Simulation summary

crystal  symmetry  system  method  remark  result
Pd$_{5}$Pt intermetallic  P$\bar{6}$2m  -  MACE-MPA-0 (machine-learned potential)  without LO-TO splitting  highest optical phonon frequency at Γ 189 cm^-1
Ag2 P1 Sb1 Sr2  P$\bar{6}$m2  under biaxial strain of +1.5% in the (10$\bar{1}$0) plane  HSE  -  average volume per atom 26.7 Å³ per atom
Ir3Cu2Zn3  Immm  -  SevenNet-l3i5 (machine-learned potential)  -  average volume per atom 13.5 Å³ per atom
Zn3STe2  C222  C222 order  r²SCAN  -  average volume per atom 23.1 Å³ per atom
TiRuCoAl intermetallic  Pmmm  -  PET-OMat-S (machine-learned potential)  -  lowest Γ-point phonon frequency excluding acoustic modes (imaginary reported as negative) 195.6 cm^-1
rubidium rhodium hydride (Rb$_{3}$RhH$_{6}$)  Fm$\bar{3}$m  1.5 GPa  HSE  -  calculated electronic band gap 4.72 eV
urea (CH4N2O)  P-421m  at 4 GPa  r2SCAN+rVV10  -  electron effective mass m* 0.73 m_e
MoNi3Co2  P-6m2  -  mBEEF  -  electronic density of states near the Fermi level (within about 0.2 eV) 1.028 states/eV per atom; spin polarization around the Fermi energy -51.45 %; highest spin moment of any atom 1.954 Bohr magnetons
Zr$_{2}$NbCo$_{2}$ intermetallic  Immm  -  PET-OMat-S (machine-learned potential)  -  G$_{H}$ 33.05 GPa; E$_{VRH}$ 92.41 GPa; polycrystalline Poisson's ratio ν (Hill average) 0.398; speed of sound (longitudinal, polycrystalline) 5.062 km s⁻¹; aggregate shear-wave velocity V$_{S}$ 2.083 km s⁻¹; Debye temperature from elastic wave velocities 272.2 K
C8H32N4O16P4  I-4  at 1 GPa  rVV10  -  average volume per atom 8.5 Å³ per atom
C$_{16}$H$_{11}$BrO  P2$_{1}$/c  -  HSE06+D3  -  calculated direct band gap 2.760 eV; direction-averaged hole mass m$_{h}$ (harmonic mean) 4.395 m_e
Ti4ZrSe10  P-3m1  -  optPBE-vdW  -  electronic density of states near the Fermi level (within about 0.4 eV) 0.375 states/eV per atom
CoRu2Au  P4/mmm  -  BLYP+SOC  -  electronic density of states near the Fermi level (within about 0.2 eV) 1.363 states/eV per atom; highest spin moment of any atom 0.782 Bohr magnetons; largest absolute orbital contribution to an atom's magnetic moment 0.024 Bohr magnetons
Al1 Hf2 N5 Ti1 W1  Imm2  uniaxial strain ε = -1% along [010]  r²SCAN  -  calculated electronic band gap 0.00 eV
Au2InBi  P4/mmm  -2.25% uniaxial strain along [100]  HSE  doubtful: the k-mesh, or the interpolation on it, may be too coarse  average volume per atom 24.7 Å³ per atom
Li2 Mn1 O6 Te1  R3  parallel magnetic moments  r²SCAN  -  highest spin moment of any atom 2.793 Bohr magnetons
cesium indium bismuth hydride (CsInBiH)  P3m1  -  r²SCAN  doubtful: the gap is so narrow that the bands may be inverted  electron effective mass m* 0.03 m_e
calcium palladium oxide (CaPdO$_{3}$)  P6$_{3}$/mmc  -  HSE  -  ρ$_{calc}$ 5.103 g/cc; average nearest-neighbor distance ⟨d$_{NN}$⟩ 2.111 angstrom; cell parameter a 5.268 angstrom; length of lattice vector c 5.267 angstrom; Ca-site bond length averaged over the 18 nearest neighbours 3.004 angstrom
Ti$_{4}$NiAg intermetallic  P4/mmm  -  PET-OMat-S (machine-learned potential)  -  average volume per atom 16.0 Å³ per atom
wurtzite-stannite CZGS  Pmn21  under uniaxial strain of +1.6% in the [010] direction  GGA-PBEsol  -  average volume per atom 18.4 Å³ per atom
Ta$_{2}$Ru intermetallic  C2/m  uniaxial strain ε = -2.4% along [100]  r²SCAN  -  average volume per atom 16.4 Å³ per atom
ordered Mo$_{0.5}$W$_{0.5}$O$_{3}$  P4mm  under biaxial strain of -1% in the (001) plane  HSE06@PBE  -  calculated direct band gap 1.800 eV
Nb2 S1 Se1 Te2  P3m1  -  r2SCAN+rVV10  -  electronic density of states near the Fermi level (within about 0.2 eV) 1.088 states/eV per atom
Ag1 Ga1 Mg2 Se1 Te3  Cm  -  GGA-PBEsol  -  average volume per atom 29.9 Å³ per atom